PBE0-D3(BJ)//ωB97X-D3(BJ) run on gas-phase abstraction Mo((CH3)3CN)2Cl2 + H → Mo((CH3)3CN)2Cl + HCl (remark: the same calculation in ωB97M-V missed its lab check on activation energies; the saddle lies below the separated products) finished: enthalpic barrier at 298 K from infinitely separated reactants along the doublet reaction path = -17.0 kJ mol⁻¹
ωB97M-V//ωB97X-D3(BJ) run on the reactant complex of the gas-phase protolysis Ti(N(CH3)2)2Cl2 + HCOOH → Ti(N(CH3)2)2(HCOO)Cl + HCl, singlet (remark: not checked against measurements) finished: enthalpy relative to the separated reactants at 298 K = -40.7 kJ mol⁻¹
binary-encounter-Bethe (BEB) theory on G0W0 levels//ωB97X-D3(BJ) run on gaseous CuCp(C2H4), name: (cyclopentadienyl)(ethylene)copper (remark: not checked against measurements) finished: total electron-impact ionization cross section Q_ion(50 eV) = 19.6 Å², total electron-impact ionization cross section Q_ion(70 eV) = 21.1 Å², total electron-impact ionization cross section Q_ion(100 eV) = 21.0 Å², total electron-impact ionization cross section Q_ion(200 eV) = 17.6 Å², total electron-impact ionization cross section Q_ion(500 eV) = 11.0 Å², total electron-impact ionization cross section Q_ion(1000 eV) = 6.86 Å²
rev-vdW-DF2 run on reaction Co(tmeda)Cl2* → Co(CH3N(CH3)CH2CHN(CH3)CH3)Cl2* + H* on Co/Si-terminated CoSi2(110), tmeda: tetramethylethylenediamine (remark: a much lower path may exist; further bonds break past the saddle) finished: C-H bond length in the transition state (breaking bond) = 1.45 angstrom, TS imaginary mode frequency with a frozen slab (absolute value) = 550 cm⁻¹, q_ads(TS), net Bader charge = -0.70 e, ZPE difference between transition state and initial state = -0.21 eV
r²SCAN run on Si at the coincidence interface of Ir(111) with β-Si3N4(0001), one solute atom per 1.60 nm², matched at 25:3 surface cells, rotated by 30°, Si3N4 strained by 3.2% and 3.2% (remark: this method missed its lab check; an idealized interface, with no sites tried inside the Si3N4; the fracture surfaces are metastable) finished: change in ideal work of separation per segregant atom, Rice-Wang thermodynamic model, segregant on the Ir fracture surface (negative if embrittling) = 0.49 eV, work of separation with solute minus that without, per area (solute on the Ir side of the fracture) = 0.05 J m⁻²
r2SCAN molecular dynamics run on AlAs (F-43m), recoiling As atom, bonded to 4 Al, 144-atom cell at 0 K, kicked along [0.17 -1 0.01], 48° from pointing at a bonded neighbour, on a line that passes 1.6 Å from the Al atom 4.4 Å ahead, one trajectory after a recoil of 17.2 eV finished: excess potential energy over the defect-free crystal at t = 6.41 fs = 0.94 eV, excess potential energy over the defect-free crystal at t = 8.15 fs = 1.45 eV, excess potential energy over the defect-free crystal at t = 11.72 fs = 2.58 eV, excess potential energy over the defect-free crystal at t = 19.39 fs = 4.39 eV, excess potential energy over the defect-free crystal at t = 27.86 fs = 5.76 eV, excess potential energy over the defect-free crystal at t = 39.62 fs = 7.84 eV
DD-r2SCAN run on C-type O3Y2, vacant Y site, on the Y site with 6 O neighbours at a mean 2.28 Å, net spin 0 μB at charge -1 and 1 μB at charge -2, in a metastable form at charge -1 (remark: one charge is never the lowest (negative U); a lower electronic state was found; one charge would lose its carrier to a band; the host itself traps this carrier about as well) finished: E(1-/2-) - E_VBM = -0.13 eV, E_CBM - E(1-/2-) = 6.94 eV
r2SCAN+rVV10 run on AbC/AbC-stacked HfSSe over HfSe2 (Se, Hf and S planes from the bottom up), sites lettered from the bottom, anions in capitals, strained to a common lattice (remark: not checked against measurements) finished: calculated bandgap energy = 0.79 eV